We ran r2SCAN meta-GGA on TiIn3Mg2S8 in R-3m and found that its electron DOS effective mass is 1.0 m_0, its effective density of states at the conduction band edge at 300 K is 2.6e+19 per cm³, its splitting between the lowest CB and the next like-spin CB is 0.00 eV, its energy offset to the CBM of the other spin channel is 0.19 eV, its m_h is 7.4 m_0 and its density-of-states mass m_d* for holes is 7.7 m_0.
We ran r2SCAN meta-GGA on WSr2BaN4 in Pbca and found that its electron DOS effective mass is 2.4 m_0, its effective density of states at the conduction band edge at 300 K is 9.3e+19 per cm³, its gap to the next-higher conduction band is 0.00 eV, its m_h is 6.0 m_0, its density-of-states mass m_d* for holes is 8.5 m_0 and its 300 K effective density of valence-band states N_V is 6.2e+20 per cm³.
When AgKTeF6 in P3 is calculated with r2SCAN meta-GGA, the electron DOS effective mass is 4.1 m_0, the effective density of states at the conduction band edge at 300 K is 2.1e+20 per cm³, the gap to the next-higher conduction band is 0.75 eV, the m_h is 13 m_0, the density-of-states mass m_d* for holes is 16 m_0 and the 300 K effective density of valence-band states N_V is 1.6e+21 per cm³.
When KEuSe2O6 in C2/c is calculated with r2SCAN meta-GGA, the electron DOS effective mass is 18 m_0, the effective density of states at the conduction band edge at 300 K is 2e+21 per cm³, the splitting between the lowest CB and the next like-spin CB is 0.00 eV, the energy offset to the CBM of the other spin channel is 3.84 eV, the m_h is 5.7 m_0 and the density-of-states mass m_d* for holes is 6.2 m_0.